DFT results

formula & space group & system & functional & remark & result \\
\hline
amorphous SiO2 with 4.1 OH per nm² & - & those unreacted O-H bonds that were held in place (2 per cell) around the step O-H* + Si(nPr)(OMe)3 → O-Si(OMe)3* + C3H8, 1.5 nm² cell & finite-field PBEsol & not checked against measurements; one small patch, and a learned potential made the glass; each bond is taken as a local mode & summed IR stretch intensity (before the step, E ⊥ surface) 22 km/mol \\
magnesium oxide & - & B-for-Mg substitution adjacent to a N-for-O substitution, charge +1, spin 1/2, about Cs symmetry, nucleus: B with 2 O at 1.41 Å, 1 N at 1.44 Å and 3 Mg at 2.43 to 2.47 Å, part of the defect, 1.44 Å from the atom with the most spin & PBEsol on HSE06 geometries & this charge is never the stable one & ¹¹B isotropic HFCC -20.3 MHz; dipolar hyperfine coupling T of ¹¹B (A∥ = a$_{iso}$ + 2T) 3.12 MHz; boron-11 quadrupole coupling constant (QCC) 3.09 MHz; net spin within the atom's Voronoi cell -0.006 electrons \\
the reaction TiCpCl3* → Ti(cyclo[CCHCHCHCH])Cl3* + H* on Al-terminated γ-TiAl(110) precovered with 7.3 Cl per nm² & - & 1.37 nm² cell & RPBE//rev-vdW-DF2 & the surface itself rearranges; counts from the reactant's rearranged layer; the top may be too high, as its layer is in a higher form than the reactant's; the search may have missed a lower arrangement of the layer; may include a further rebuilding of the surface; the layer is metastable; any barrier to entering the layer is left out & apparent activation energy relative to the gas-phase reactant 2.51 eV \\
the gas-phase protolysis Ir(EtCp)(CO)2 + CH3OH → Ir(CH3O)(CO)2 + EtCpH & - & EtCpH: 1-ethylcyclopentadiene & transition-state theory with Eckart tunneling on ωB97M-V//ωB97X-D3(BJ) & this method missed its lab check on rates; part of the path wasn't followed, so the barrier may be higher & log₁₀[k$_{∞}$(100 °C)/(cm³ molec⁻¹ s⁻¹)] -31.8; log₁₀[k$_{∞}$(200 °C)/(cm³ molec⁻¹ s⁻¹)] -26.9; log₁₀[k$_{∞}$(300 °C)/(cm³ molec⁻¹ s⁻¹)] -24.3; log₁₀[k$_{∞}$(400 °C)/(cm³ molec⁻¹ s⁻¹)] -22.8 \\
hydroxylated ($\bar{1}$11) surface of monoclinic HfO$_{2}$ (2.3 terminal OH/nm², 2.3 bridging OH/nm², 2.3 H$_{2}$O/nm²) & - & C atom (bonded to H, O and 2 C) of intact adsorbed iPrOH, coverage 0.76 per nm² & r²SCAN ΔSCF on r²SCAN+rVV10 geometries & its lab check passed, but had no case like this & C 1s BE (vs. E$_{vac}$ of the adsorbate-free surface, one-point calibration to experiment) 291.88 eV \\
solid Ho(C5H4SiMe3)3 (C5H4SiMe3 has SMILES C[Si](C)(C)c1cc[cH-]c1) & - & molecular crystal, space group Pbca, 8 formula units per primitive cell & r²SCAN+rVV10//rev-vdW-DF2 & the same calculation in rev-vdW-DF2 missed its lab check on differences between like compounds & static energy of sublimation ΔE$_{sub}$, phonons and molecular vibrations excluded 154.9 kJ/mol; latent heat of sublimation at 298 K, estimated by subtracting 2RT from the static energy 149.9 kJ/mol \\
Mg at the Σ9 (221)[1-10] symmetric tilt grain boundary in bcc Mo & - & substituting for Mo, 1.12 solute atoms per nm² & LAK + Landauer transport & the same calculation in r2SCAN missed its lab check on pure metals' clean boundaries; may not be converged & increase in resistance-area product over the clean boundary -0.001 fΩ m²; RA product 0.943 fΩ m²; average reflection probability R 52.1 %; Landauer conductance per unit area 0.5520 ×10¹⁵ S/m² \\
interstitial O in amorphous In-Ga-Zn oxide (In:Ga:Zn = 1:2:1) & - & at a site where it rests at charge 0 as a peroxide ion, with O bonded to In at 2.11 Å, Zn at 2.11 Å, and O bonded to Ga at 1.85 Å, In at 2.32 Å & DFT (r2SCAN) & a learned potential made the glass; not checked against measurements, and a related check on crystals missed; a single hole may be bound too weakly; one site in one model & effective correlation energy U 0.04 eV \\
Si2Cl6 adsorbed on Co/Si-terminated CoSi(100) precovered with 3.4 CO per nm² & - & 1.17 nm² cell & optB88-vdW//rev-vdW-DF2 & the same calculation in rev-vdW-DF2 missed its lab check on clean surfaces; an adsorbed state may be short-lived & change in adsorbate binding energy from the clean surface (positive = weakened, negative = strengthened) 0.56 eV \\
4H-silicon carbide & No. 186 & C-on-Si antisite adjacent to a Ti-for-Si substitution, 4H polytype, charge -1, spin 1/2, on the quasi-cubic site of Si and the quasi-cubic site of Si, about C1 symmetry, nucleus: Si with 4 C at 1.84 to 1.90 Å, 3.17 Å from the atom with the most spin & PBEsol on HSE06 geometries & - & net spin within the atom's Voronoi cell 0.009 electrons \\
elementary step *SiHCl$_{3}$ → *SiCl$_{3}$ + *H on Si-terminated C54-TiSi$_{2}$(111) in the presence of 4.4 preadsorbed CH$_{3}$CH(CH$_{3}$)O per nm² & - & 1.36 nm² cell & optB88-vdW//rev-vdW-DF2 & the same calculation in rev-vdW-DF2 missed its lab check on clean surfaces' barriers; the layer has a lower arrangement that the search missed; the barrier may be too high, as the path starts above the reactants' lowest state; the surface itself rearranges; counts from the reactant's rearranged layer; the top may be too high, as its layer is in a higher form than the reactant's; the search may have missed a lower arrangement of the layer; the barrier may be too low, as DFT didn't follow the whole path & apparent activation energy relative to the gas-phase reactant 1.15 eV \\
aqueous-phase scission of the titanium–oxygen bond in Ti(OH)F$_{2}$-OTi(OH)$_{3}$ (a molecular model for TiO$_{2}$) by H$_{3}$PO$_{4}$ & - & 3 further explicit waters, etchant at 1 mol/L, a path on which the metal first binds the new group & ωB97M-V/SMD//B3LYP-D4 & this method missed its lab check; includes the metal's uptake of water; the metal may hold too few waters; forms with a further bridge, which can be much lower, were left out & ΔG of the reactant complex vs. separated reactants (25 °C) -28.2 kJ/mol; Gibbs free energy change at 25 °C from the separated reactants to transition state 1 (Ti-O bond-forming step) -15.3 kJ/mol; Gibbs free energy of the first intermediate (bond intact, new non-water ligand on the metal) relative to the separated reactants at 25 °C -64.2 kJ/mol; Gibbs energy at 25 °C of the second transition state, where the titanium–oxygen bond forms, referenced to infinitely separated reactants -36.3 kJ/mol; G(INT2) − G(separated reactants) at 25 °C (bond intact, new non-aqua ligand on the metal) -59.0 kJ/mol; free energy of the third transition state (2 hydrogen transfers) relative to the isolated reactants at 25 °C -8.6 kJ/mol \\